Relaxed structures from a DFT study of Ga on P's site at the P core of the 90° Shockley partial in InP (F-43m)

They can include metastable forms and reference structures, such as a clean host or a free molecule. Learned potentials proposed many of the starting structures, and made any amorphous part.

The defect in the dipole's cell (GaIn288P287), relaxed in r2SCAN:
576
Lattice="20.4103 -20.5032 0.021 22.9027 20.5032 -0.0398 0 0 16.707" pbc="T T T"
P 21.139 -7.264 0.003
P 28.309 -7.255 0.005
In 8.951 -6.382 0.007
In 23.548 -6.397 0.002
In 30.709 -6.413 0.027
P 37.712 -3.952 0.015
P 30.799 -3.85 0.015
P 8.854 -3.822 0.002
P 23.695 -3.838 0
In 18.925 -2.992 0.001
In 26.102 -2.954 -0.006
P 19.333 -0.454 0.009
In 8.185 0.411 -0.003
P 22.049 2.984 -0.006
P 29.275 2.983 -0.005
In 17.373 3.9 -0.005
In 24.468 3.863 -0.011
P 31.855 6.329 0.038
P 17.438 6.442 0.006
P 24.59 6.418 -0.006
In 19.831 7.278 -0.004
In 27.016 7.259 -0.005
P 12.648 9.799 -0.012
P 19.841 9.828 0.006
P 27.05 9.824 -0.009
In 15.043 10.632 0.033
In 22.237 10.689 -0.01
In 29.47 10.68 0
P 22.185 13.246 -0.014
P 29.438 13.245 -0.022
In 17.4 14.011 0.003
In 24.587 14.101 -0.025
In 19.65 17.487 -0.027
P 3.536 -0.445 0.05
In 31.766 3.699 0.094
P 15.008 13.176 0.091
In 14.546 0.595 0.195
In 33.212 -3.087 0.312
P 33.985 -0.648 0.975
In 12.036 0.626 1.412
P 36.062 -0.663 1.777
P 12.742 -3.715 1.935
In 12.668 -6.305 2.029
P 30.069 -0.489 2.01
In 25.373 0.445 1.998
In 40.861 0.445 2.044
P 11.427 3.059 1.992
In 35.521 3.69 2.043
In 6.764 3.893 2.013
In 13.79 3.961 2.036
In 9.066 7.293 2.027
In 23.232 17.51 2.048
P 22.859 20.056 2.048
P 17.64 -17.511 2.087
In 20.041 -16.647 2.091
P 19.913 -14.094 2.086
P 27.089 -14.065 2.07
In 15.016 -13.284 2.084
In 22.315 -13.237 2.086
P 15.031 -10.699 2.085
P 22.287 -10.681 2.086
P 29.449 -10.673 2.079
In 31.86 -9.89 2.09
In 10.213 -9.787 2.099
In 17.456 -9.834 2.09
In 24.685 -9.816 2.089
P 31.848 -7.355 2.097
P 17.515 -7.265 2.097
P 24.725 -7.263 2.088
P 10.232 -7.193 2.091
In 19.942 -6.411 2.093
In 27.125 -6.412 2.088
P 27.235 -3.856 2.079
P 5.22 -3.822 2.097
P 20.096 -3.85 2.099
In 36.539 -3.171 2.125
In 22.521 -2.971 2.084
In 29.633 -3.024 2.097
In 7.645 -2.948 2.125
In 15.273 -2.945 2.062
P 15.852 -0.447 2.144
P 22.93 -0.432 2.065
In 4.769 0.435 2.11
In 18.241 0.422 2.125
P 4.403 2.98 2.066
P 18.484 2.976 2.088
P 25.652 2.992 2.081
In 20.881 3.849 2.087
In 28.097 3.83 2.101
P 35.498 6.296 2.051
P 20.995 6.405 2.088
P 28.226 6.397 2.085
P 13.839 6.488 2.08
In 30.669 7.236 2.114
In 16.248 7.269 2.094
In 23.398 7.276 2.084
P 16.245 9.811 2.118
P 23.432 9.836 2.082
P 30.697 9.824 2.091
In 18.639 10.657 2.097
In 25.844 10.693 2.076
P 18.592 13.206 2.103
P 25.81 13.257 2.068
In 20.975 14.083 2.078
In 28.225 14.118 2.067
P 20.849 16.637 2.063
In 34.235 -6.548 2.234
P 7.236 -0.399 2.21
P 33.001 2.886 2.263
P 34.183 -4.019 2.432
In 32.379 0.421 2.673
P 12.175 -0.395 3.851
In 28.836 0.433 4.037
In 37.096 0.417 4.003
P 13.859 -7.192 4.146
In 11.61 -2.904 4.09
P 26.446 -0.436 4.133
P 39.581 -0.442 4.063
P 14.896 2.981 4.12
P 36.846 2.961 4.124
P 7.916 3.126 4.142
In 39.282 3.829 4.118
In 10.306 3.966 4.089
P 10.261 6.497 4.121
In 34.303 7.217 4.146
P 24.447 16.649 4.141
In 19.65 17.524 4.14
P 21.243 -17.517 4.176
In 23.634 -16.651 4.175
P 16.272 -14.112 4.169
P 23.509 -14.101 4.175
In 18.69 -13.253 4.172
In 25.9 -13.243 4.169
P 11.417 -10.693 4.184
P 18.675 -10.691 4.173
P 25.857 -10.695 4.175
In 28.252 -9.861 4.171
In 13.829 -9.783 4.164
In 21.087 -9.833 4.174
P 21.141 -7.274 4.175
P 28.252 -7.323 4.178
In 30.665 -6.583 4.191
In 16.31 -6.377 4.182
In 23.546 -6.402 4.173
In 9.028 -6.274 4.183
P 30.644 -4.062 4.173
P 37.722 -3.921 4.228
P 16.428 -3.811 4.191
P 23.69 -3.847 4.169
P 9.056 -3.662 4.185
In 3.945 -2.994 4.177
In 18.897 -2.974 4.182
In 26.096 -2.981 4.164
P 3.56 -0.448 4.167
P 19.34 -0.441 4.24
In 1.147 0.437 4.151
In 14.635 0.419 4.199
In 21.775 0.432 4.182
P 22.053 2.983 4.174
P 29.338 2.954 4.185
In 17.297 3.831 4.166
In 24.466 3.858 4.169
P 17.398 6.388 4.183
P 24.601 6.42 4.168
P 31.867 6.351 4.231
In 19.797 7.245 4.175
In 12.66 7.304 4.17
In 27.023 7.283 4.164
P 12.642 9.838 4.178
P 19.827 9.8 4.181
P 27.071 9.853 4.163
In 15.056 10.614 4.219
In 22.221 10.675 4.17
In 29.495 10.728 4.167
P 22.178 13.233 4.165
P 29.501 13.312 4.152
In 17.403 14.032 4.2
In 24.578 14.092 4.154
In 8.269 0.619 4.316
In 31.844 3.768 4.337
P 15.033 13.148 4.278
In 32.933 -3.121 4.5
P 32.251 -0.638 5.148
In 10.965 0.625 5.815
P 30.169 -0.626 5.959
P 36.124 -0.506 6.146
In 40.828 0.433 6.148
P 15.05 -10.663 6.25
In 29.587 -3.118 6.248
In 25.355 0.462 6.248
P 4.405 2.99 6.243
P 11.419 3.089 6.194
In 13.838 3.877 6.236
In 28.113 3.856 6.244
P 13.83 6.427 6.246
P 35.552 6.396 6.242
In 9.07 7.293 6.225
In 25.84 10.688 6.248
P 25.805 13.25 6.24
In 28.218 14.11 6.233
P 20.846 16.65 6.231
In 23.231 17.522 6.226
P 22.864 20.072 6.19
P 17.606 -17.519 6.251
In 20.021 -16.661 6.258
P 19.903 -14.104 6.264
P 27.09 -14.058 6.269
In 15.065 -13.233 6.259
In 22.308 -13.248 6.265
P 22.278 -10.691 6.266
P 29.453 -10.669 6.263
In 31.857 -9.865 6.293
In 10.216 -9.785 6.272
In 17.476 -9.822 6.26
In 24.675 -9.825 6.26
P 17.531 -7.261 6.255
P 24.709 -7.273 6.265
P 31.847 -7.328 6.306
P 10.231 -7.192 6.273
In 19.954 -6.408 6.262
In 27.111 -6.442 6.269
In 12.67 -6.316 6.257
P 20.107 -3.853 6.257
P 27.192 -3.891 6.267
P 5.213 -3.835 6.258
P 12.737 -3.722 6.258
In 36.51 -3.05 6.286
In 7.636 -2.963 6.258
In 22.531 -2.978 6.26
In 15.246 -2.92 6.299
P 7.077 -0.443 6.307
P 22.945 -0.44 6.263
In 4.672 0.44 6.264
In 18.091 0.428 6.305
P 18.457 2.972 6.259
P 25.67 3.007 6.255
In 20.863 3.838 6.254
In 35.639 3.832 6.257
In 6.769 3.902 6.268
P 20.989 6.397 6.261
P 28.221 6.418 6.257
In 16.232 7.249 6.277
In 23.392 7.27 6.251
In 30.657 7.267 6.291
P 16.243 9.794 6.306
P 23.429 9.83 6.256
P 30.694 9.843 6.26
In 18.638 10.643 6.272
P 18.602 13.191 6.277
In 20.978 14.092 6.252
In 34.241 -6.524 6.377
P 15.616 -0.376 6.405
P 33.219 2.937 6.425
P 34.193 -3.984 6.501
In 33.843 0.464 6.84
P 10.542 -0.467 8.088
In 29.129 0.445 8.202
In 37.361 0.402 8.177
P 21.241 -17.521 8.338
In 25.895 -13.193 8.345
P 25.877 -10.646 8.349
In 13.84 -9.811 8.347
In 28.279 -9.807 8.349
P 13.894 -7.236 8.323
In 16.334 -6.402 8.347
P 16.482 -3.845 8.343
In 26.105 -2.953 8.349
In 11.284 -2.948 8.264
P 19.345 -0.454 8.339
P 39.752 -0.457 8.278
P 26.637 -0.426 8.266
In 1.14 0.43 8.336
In 21.754 0.437 8.328
P 36.88 2.934 8.329
P 7.935 3.001 8.336
P 22.048 2.986 8.341
P 29.375 2.987 8.308
P 14.994 3.106 8.346
In 39.292 3.847 8.314
In 10.287 3.929 8.313
In 24.463 3.866 8.335
P 24.586 6.422 8.343
P 10.254 6.465 8.31
In 34.302 7.237 8.34
In 12.659 7.266 8.337
In 27.007 7.271 8.344
P 12.649 9.803 8.346
P 27.046 9.834 8.34
In 22.239 10.694 8.346
In 29.463 10.698 8.343
P 22.19 13.251 8.34
P 29.437 13.259 8.329
In 24.593 14.106 8.331
P 24.468 16.665 8.313
In 19.644 17.492 8.324
In 23.629 -16.652 8.351
P 16.279 -14.096 8.353
P 23.516 -14.095 8.35
In 18.697 -13.242 8.356
P 11.416 -10.677 8.368
P 18.675 -10.679 8.355
In 21.088 -9.823 8.355
P 21.139 -7.263 8.357
P 28.307 -7.255 8.359
In 8.954 -6.385 8.366
In 23.549 -6.396 8.356
In 30.707 -6.417 8.383
P 30.786 -3.854 8.373
P 37.7 -3.933 8.361
P 8.86 -3.824 8.371
P 23.697 -3.836 8.353
In 3.974 -2.98 8.357
In 18.93 -2.99 8.351
P 3.582 -0.434 8.386
In 8.176 0.44 8.425
In 31.86 3.784 8.445
In 17.371 3.903 8.357
P 17.437 6.443 8.364
P 31.872 6.368 8.374
In 19.831 7.28 8.353
P 19.844 9.829 8.362
In 15.046 10.634 8.393
In 17.397 14.025 8.356
P 15.009 13.179 8.451
In 14.543 0.594 8.555
In 33.191 -3.073 8.658
P 33.936 -0.605 9.277
In 12.06 0.602 9.833
P 36.013 -0.631 10.108
P 12.759 -3.729 10.287
In 25.38 0.449 10.35
P 17.661 -17.511 10.414
In 20.058 -16.646 10.429
P 19.919 -14.093 10.439
P 27.082 -14.047 10.421
In 15.024 -13.279 10.446
In 22.321 -13.236 10.439
P 15.035 -10.694 10.442
P 22.29 -10.68 10.439
P 29.449 -10.664 10.435
In 31.86 -9.883 10.448
In 17.46 -9.83 10.445
In 24.687 -9.814 10.442
P 24.726 -7.26 10.442
In 19.944 -6.407 10.446
In 27.125 -6.408 10.442
In 12.675 -6.312 10.382
P 27.235 -3.852 10.436
In 22.525 -2.968 10.438
In 15.286 -2.934 10.413
P 30.06 -0.481 10.368
P 22.935 -0.428 10.413
In 40.866 0.444 10.383
P 4.392 2.981 10.421
P 11.424 3.041 10.38
P 18.497 2.979 10.44
P 25.674 2.997 10.406
In 35.528 3.703 10.417
In 28.126 3.835 10.413
In 6.745 3.914 10.398
In 20.89 3.852 10.439
In 13.784 3.951 10.41
P 35.505 6.307 10.416
P 21.001 6.408 10.442
P 28.228 6.405 10.42
P 13.84 6.481 10.442
In 9.062 7.302 10.393
In 23.403 7.279 10.438
P 23.436 9.838 10.436
P 30.694 9.853 10.427
In 25.847 10.697 10.432
P 18.593 13.209 10.45
P 25.813 13.26 10.423
In 20.977 14.085 10.43
In 28.228 14.123 10.428
P 20.849 16.639 10.41
In 23.233 17.511 10.399
P 22.868 20.058 10.379
In 10.216 -9.774 10.464
P 17.517 -7.26 10.451
P 31.847 -7.347 10.454
P 10.235 -7.183 10.452
P 5.226 -3.817 10.457
P 20.098 -3.845 10.452
In 36.518 -3.143 10.463
In 29.632 -3.018 10.459
In 7.647 -2.926 10.495
P 15.9 -0.445 10.471
In 4.781 0.437 10.482
In 18.275 0.423 10.462
In 16.246 7.268 10.453
In 30.657 7.276 10.45
P 16.246 9.811 10.475
In 18.639 10.659 10.45
In 34.23 -6.527 10.586
P 7.23 -0.385 10.611
P 33.008 2.917 10.573
P 34.168 -3.993 10.78
In 32.359 0.452 11.031
P 12.323 -0.429 12.207
In 11.641 -2.894 12.442
P 39.591 -0.448 12.403
In 37.102 0.406 12.368
In 28.835 0.459 12.395
P 36.925 2.948 12.431
P 21.233 -17.517 12.528
In 23.625 -16.653 12.533
P 16.281 -14.109 12.526
P 23.508 -14.1 12.529
In 18.696 -13.247 12.527
In 25.898 -13.237 12.528
P 11.422 -10.687 12.541
P 18.679 -10.686 12.528
P 25.858 -10.687 12.529
In 28.252 -9.851 12.527
In 13.831 -9.778 12.522
In 21.091 -9.829 12.529
P 21.143 -7.27 12.53
P 28.256 -7.311 12.533
P 13.863 -7.189 12.503
In 30.669 -6.564 12.548
In 16.312 -6.371 12.535
In 23.549 -6.398 12.529
In 9.031 -6.25 12.543
P 30.659 -4.042 12.531
P 16.431 -3.806 12.545
P 23.692 -3.843 12.525
P 9.068 -3.639 12.549
In 3.939 -2.993 12.534
In 18.899 -2.97 12.535
In 26.099 -2.974 12.523
P 3.537 -0.45 12.516
P 26.447 -0.43 12.489
In 1.134 0.436 12.497
In 14.716 0.401 12.55
In 21.784 0.434 12.534
P 14.919 2.972 12.476
P 22.07 2.985 12.52
P 29.318 2.98 12.506
P 7.875 3.109 12.495
In 17.308 3.832 12.519
In 39.332 3.834 12.455
In 24.487 3.856 12.507
In 10.261 3.953 12.473
P 17.406 6.389 12.537
P 24.611 6.419 12.517
P 31.848 6.42 12.544
P 10.256 6.491 12.476
In 19.803 7.247 12.529
In 34.303 7.22 12.518
In 12.653 7.3 12.527
In 27.034 7.279 12.515
P 12.642 9.836 12.532
P 19.829 9.801 12.533
P 27.077 9.851 12.514
In 22.224 10.674 12.525
In 29.501 10.73 12.524
P 22.177 13.231 12.518
P 29.508 13.314 12.508
In 17.401 14.037 12.543
In 24.577 14.09 12.509
P 24.441 16.646 12.493
In 19.65 17.52 12.488
P 37.719 -3.916 12.557
P 19.352 -0.437 12.592
In 15.052 10.621 12.571
P 15.03 13.158 12.626
In 8.358 0.592 12.73
In 31.825 3.85 12.665
In 32.94 -3.067 12.856
P 32.293 -0.571 13.52
In 10.843 0.593 13.988
P 30.192 -0.593 14.308
P 36.155 -0.548 14.511
In 40.826 0.429 14.498
P 11.431 3.039 14.527
In 35.643 3.728 14.533
P 22.86 20.07 14.541
P 17.611 -17.522 14.609
In 20.021 -16.662 14.616
P 19.904 -14.103 14.619
P 27.083 -14.058 14.627
In 15.048 -13.242 14.613
In 22.309 -13.247 14.619
P 15.051 -10.666 14.605
P 22.281 -10.689 14.62
P 29.45 -10.667 14.616
In 31.855 -9.863 14.645
In 10.215 -9.784 14.628
In 17.474 -9.821 14.615
In 24.679 -9.822 14.617
P 17.529 -7.259 14.61
P 24.715 -7.269 14.62
P 10.232 -7.191 14.626
In 19.953 -6.406 14.617
In 27.117 -6.431 14.624
In 12.669 -6.312 14.614
P 20.103 -3.85 14.613
P 27.207 -3.879 14.622
P 5.202 -3.849 14.61
P 12.74 -3.724 14.621
In 29.602 -3.087 14.601
In 36.537 -3.072 14.642
In 22.528 -2.976 14.615
In 7.611 -2.93 14.609
P 6.984 -0.441 14.649
P 22.938 -0.438 14.625
In 4.62 0.429 14.635
In 25.351 0.461 14.606
P 4.383 2.985 14.605
P 18.474 2.973 14.611
P 25.661 3.005 14.607
In 20.88 3.837 14.605
In 6.75 3.898 14.604
In 13.82 3.864 14.574
In 28.106 3.853 14.587
P 35.554 6.345 14.59
P 13.834 6.418 14.594
P 20.996 6.397 14.614
P 28.226 6.415 14.611
In 16.23 7.248 14.626
In 9.063 7.294 14.573
In 23.401 7.263 14.604
P 23.432 9.824 14.609
P 30.695 9.839 14.618
In 18.637 10.643 14.621
In 25.845 10.678 14.603
P 18.598 13.191 14.622
P 25.802 13.239 14.594
In 20.975 14.088 14.603
In 28.215 14.099 14.588
P 20.842 16.645 14.581
In 23.225 17.52 14.578
P 31.848 -7.326 14.658
In 34.238 -6.511 14.726
In 15.245 -2.921 14.655
In 18.113 0.429 14.666
Ga 33.134 2.95 14.739
In 30.667 7.258 14.657
P 16.242 9.794 14.654
P 34.201 -3.972 14.845
P 15.65 -0.383 14.774
In 33.938 0.518 15.295
P 10.564 -0.444 16.357
In 37.384 0.393 16.536
In 11.27 -2.913 16.608
P 39.774 -0.463 16.638
P 26.63 -0.431 16.624
In 29.121 0.447 16.557
In 10.287 3.915 16.612
P 21.227 -17.52 16.707
In 23.618 -16.653 16.709
P 16.277 -14.1 16.704
P 23.514 -14.095 16.708
In 18.692 -13.242 16.708
In 25.895 -13.198 16.702
P 11.412 -10.701 16.716
P 18.674 -10.68 16.708
P 25.877 -10.65 16.706
In 13.831 -9.817 16.698
In 21.087 -9.824 16.708
In 28.279 -9.807 16.702
P 13.888 -7.239 16.681
In 16.329 -6.406 16.703
P 16.477 -3.848 16.702
In 3.963 -2.985 16.703
In 1.108 0.429 16.704
In 21.746 0.436 16.693
P 36.898 2.921 16.677
P 7.938 2.982 16.662
P 14.996 3.105 16.687
In 39.292 3.842 16.677
P 10.253 6.456 16.651
In 34.284 7.2 16.671
In 12.656 7.261 16.677
P 24.458 16.658 16.666
